harmonic phonons (r2SCAN, with PBEsol+U's Born charges) run on Mo2Ca3O7 (Cmc21), element: O finished: 1D u_rms(O) at 0 K (r2SCAN) = 0.0573 Å, 1D u_rms(O) at 298 K (r2SCAN) = 0.084 Å